Computed values

## HfTaGe$_{2}$As$_{2}$ in P4mm, #99
PBEsol results
ρ$_{calc}$: 10.49 g/cm^3
energy above the convex hull of competing phases: -14 meV per atom
DOS at the Fermi level: 0.22 per eV per atom

## lithium indium tin phosphide (LiInSn$_{2}$P$_{4}$) in I$\bar{4}$, #82
r2SCAN results
ρ$_{calc}$: 4.10 g/cm^3
E$_{coh}$ per atom: 3.29 eV atom⁻¹

## copper protactinium oxide (Cu$_{3}$Pa$_{7}$O$_{19}$) in P6$_{3}$/m, #176
r2SCAN+U results
ρ$_{calc}$: 7.97 g/cm^3

## RaNiO(O$_{2}$) in Cmc2$_{1}$, #36
r2SCAN+U results
ρ$_{calc}$: 6.53 g/cm^3
energy above the convex hull of competing phases: 338 meV per atom

## B1 PtC
r2SCAN results
ρ$_{calc}$: 15.63 g/cm^3
energy above the convex hull of competing phases: 1452 meV per atom
E$_{coh}$ per atom: 5.18 eV atom⁻¹
DOS at the Fermi level: 0.48 per eV per atom

## scandium niobium nitride (ScNb$_{3}$N$_{3}$) in Pm$\bar{3}$m, #221
r2SCAN results
ρ$_{calc}$: 7.21 g/cm^3
energy above the convex hull of competing phases: 110 meV per atom
E$_{coh}$ per atom: 6.80 eV atom⁻¹
DOS at the Fermi level: 0.32 per eV per atom

## gallium nitride (GaN) in P6cc, #184
r2SCAN results
ρ$_{calc}$: 4.94 g/cm^3
E$_{coh}$ per atom: 4.26 eV atom⁻¹
lab value: GaN (P63mc): cohesive energy = 901 kJ/mol (heats of formation); GaN (wurtzite, P63mc): density = 6.1 g/cm³ (300 K)

## MnSiN$_{2}$ in Pca2$_{1}$, #29
r2SCAN results
ρ$_{calc}$: 4.34 g/cm^3
energy above the convex hull of competing phases: -52 meV per atom
E$_{coh}$ per atom: 5.41 eV atom⁻¹
lab value: MnSiN2 (β-NaFeO2 type, Pna21): density = 4.22 g/cm³ (directly measured, not X-ray)

## Tc$_{4}$Os$_{2}$CN in P$\bar{6}$m2, #187
r2SCAN results
ρ$_{calc}$: 13.93 g/cm^3
E$_{coh}$ per atom: 6.83 eV atom⁻¹
DOS at the Fermi level: 0.513 per eV per atom

## BiSb$_{3}$Te$_{6}$ in R$\bar{3}$m, #166
optB86b-vdW results
ρ$_{calc}$: 6.72 g/cm^3
energy above the convex hull of competing phases: -3 meV per atom
DOS at the Fermi level: 0.00 per eV per atom

## CaB$_{2}$O$_{4}$(I)
r2SCAN+rVV10 results
ρ$_{calc}$: 2.76 g/cm^3
energy above the convex hull of competing phases: 26 meV per atom
E$_{coh}$ per atom: 6.69 eV atom⁻¹
lab value: density = 2.715 g/cm³ (single crystal, X-ray density, X-ray diffraction)

## GaSeCl in Pnnm
r2SCAN results
ρ$_{calc}$: 3.84 g/cm^3
energy above the convex hull of competing phases: -42 meV per atom
E$_{coh}$ per atom: 3.24 eV atom⁻¹
lab value: GaSeCl (phase not stated): density = 3.54 g/cm³